| Compound | Case | Theory | Remark | Result |
|---|---|---|---|---|
| Hf(CpH)(NH2)Cl adsorbed on Hf/N-terminated HfN(100) | - | RPBE//rev-vdW-DF2 | the same calculation in rev-vdW-DF2 missed its lab check | energy of formation from Hf(s), CH4(g), HCl(g), NH3(g) and H2(g) 2.85 eV |
| SiH3SiH2 adsorbed on Si-terminated CoSi2(111) precovered with 2.7 (Cp) per nm² | slab area 1.49 × 10⁻¹⁴ cm² per cell | optB88-vdW//rev-vdW-DF2 | the same calculation in rev-vdW-DF2 missed its lab check on clean surfaces; the layer rearranges into a higher form than its reference, and a lower one may exist; the search may have missed a lower arrangement of the layer | ΔE_form (ref. SiH4(g) and H2(g)) -0.81 eV |
| interstitial O near the interface of Al2O3 on cation-terminated In0.5Ga0.5As(001) | 9.0 Å into the In0.5Ga0.5As from interface 2, the lower cation-terminated (001) face of In0.5Ga0.5As against Al2O3, bonded to 1 As + 1 Ga at charge 0, bonded to 2 Ga + 2 In at charge -2, Fermi level at the VBM of In0.5Ga0.5As, against O2 molecules | HISS | one site in one model; not checked against measurements | formation energy (q = 0) -1.20 eV |
| near-interface oxygen interstitial in a-Al2O3/ML-MoS2 | 0.4 Å into the monolayer MoS2 from interface 1, bonded to 1 S at charge 0, bonded to 2 Al + 1 H at charge -2, Fermi level at the VBM of monolayer MoS2, against O2 molecules | HISS | one site in one model; the defect moves or rebonds away from this site; its depth differs with its charge; not checked against measurements | formation energy (q = -1) 3.32 eV; formation energy (q = -2) 4.69 eV |
| Si_C near the 4H-SiC(11-20)/SiO2 interface | 3.8 Å into the 4H-SiC from interface 1, at a site bonded to 4 Si, Fermi level at the VBM of 4H-SiC, against Si and graphite | HISS | one site in one model; not checked against measurements | formation energy (q = +2) 4.04 eV; formation energy (q = +1) 3.95 eV; formation energy (q = 0) 4.40 eV |
| interstitial O2 in a-InGaZnO with In:Ga:Zn = 1:4:1 | site-averaged next to voids, Fermi level at E_c, reference state: gaseous O2 | r2SCAN | a learned potential made the glass; not checked against measurements, and a related check on crystals missed; without dispersion | defect formation energy, q = 0 0.78 eV; defect formation energy, q = -1 0.20 eV; defect formation energy, q = -2 -0.33 eV |
| CH3CHOH adsorbed on F-precovered Rh(111) with 9.9 F atoms per nm² | slab area 1.01 × 10⁻¹⁴ cm² per cell | r2SCAN+rVV10//rev-vdW-DF2 | the same calculation in rev-vdW-DF2 missed its lab check on clean surfaces; includes a transfer of charge that depends on the cell, and is probably overstated; the slab's lower magnetic state isn't used | formation energy taking CH4(g), H2O(g) and H2(g) as reference states 0.22 eV |
| an interstitial O2 molecule in amorphous In-Ga-Zn oxide (In:Ga:Zn = 2:1:2) | at a site beside a void where it rests at charge 0 as a triplet O2 molecule, with O bonded to no metal, and O bonded to no metal, Fermi level at the conduction band minimum, against O2 gas | DD-PBE0 | a learned potential made the glass; not checked against measurements, and a related check on crystals missed; without dispersion; one site in one model; includes a lasting rearrangement of the glass | defect formation energy, q = 0 1.29 eV |
| V_Al near the interfaces of SiO2 on polar-terminated Al0.25Ga0.75N | 3.1 Å into the Al0.25Ga0.75N from interface 1, the metal face, (0001), of Al0.25Ga0.75N against SiO2, at a site bonded to 4 N, Fermi level at the VBM of Al0.25Ga0.75N, against fcc Al | r2SCAN | one site in one model; not checked against measurements | formation energy (q = 0) 8.79 eV; formation energy (q = -1) 9.58 eV |
| Al(CH3)3Br at Al-terminated ZrAl3(110) (D0₂₃ phase) | - | optB88-vdW//rev-vdW-DF2 | the same calculation in rev-vdW-DF2 missed its lab check | formation energy (reference phases: Al(s), HBr(g), CH4(g), H2(g)) -0.76 eV |
| interstitial H near the HfO2/GaAs(110) interface | 0.0 Å into the GaAs from interface 2, the lower (110) face of GaAs against HfO2, bonded to 1 H at charge +1, bonded to 1 Hf at charge -1, Fermi level at the VBM of GaAs, against H2 molecules | HISS | one site in one model; the defect moves or rebonds away from this site; not checked against measurements | formation energy (q = +1) -0.29 eV; formation energy (q = 0) 1.20 eV |
| Hf(CH3)Cp2 adsorbed on Si-terminated HfSi(210) (axes b < c < a) | - | RPBE//rev-vdW-DF2 | the same calculation in rev-vdW-DF2 missed its lab check | formation energy, ΔE_form, using solid Hf, CH4 gas and H2 gas as references 12.40 eV |